| Compound | System | Theory | d(C_ads–Mo_surf), shortest [Å] | d(O_ads–Mo_surf), shortest [Å] | r_max(C–H), adsorbate-internal bonds [Å] | Intra-adsorbate C–O bond length [Å] | Intra-adsorbate O–H bond length [Å] |
|---|---|---|---|---|---|---|---|
| CH2OH adsorbed on Mo(321) precovered with 1.2 C6H6 per nm² | 1.67 nm² cell | rev-vdW-DF2 | 2.28 | 2.25 | 1.12 | 1.47 | 1.00 |